Calculations on delafossite RhCuO2 in #166 with DFT-r2SCAN yield a dω_max/dP of 4.6 cm-1/GPa, a −d ln ω_max/d ln V of 1.16, a min. Grüneisen γ (modes ≥ 50 cm-1) of -0.2 and an incompressibility of 173 GPa.
Calculations on BaSiP2 in #122 with r2SCAN+rVV10 and r2SCAN yield a second-order elastic constant C11 of 131 GPa, a second-order elastic constant C12 of 57.3 GPa, a second-order elastic constant C13 of 35.5 GPa, a second-order elastic constant C33 of 66.0 GPa, a second-order elastic constant C44 of 31.1 GPa and a second-order elastic constant C66 of 38.6 GPa.
Calculations on NbO2 in P21/c with DFT-r2SCAN yield a F_vib including zero-point energy at 50 K of 68 meV/atom, a F_vib including zero-point energy at 100 K of 67 meV/atom, a F_vib including zero-point energy at 200 K of 59 meV/atom, a F_vib including zero-point energy at 298 K of 45 meV/atom, a F_vib including zero-point energy at 600 K of -37 meV/atom and a F_vib including zero-point energy at 1000 K of -200 meV/atom.
With DFT-r2SCAN, we obtain for SrTa2O11P2 in #166 (remark: has imaginary modes; without LO-TO splitting) a highest-frequency Γ mode without LO–TO splitting of 1203 cm-1.